crystal & system & functional & remark & q$_{Bader}$(ads) [e] & ΔΦ$_{ads}$ [eV] & top harmonic vibrational frequency of the adsorbed species [cm-1] \\
\hline
NH$_{3}$ on Cl-precovered Ir(111) (7.8 Cl/nm²) & cell cross-section 1.03 nm^2 & rev-vdW-DF2 & the layer rearranges into a higher form than its reference, and a lower one may exist; the search may have missed a lower arrangement of the layer & 0.25 & -0.41 & 3204 \\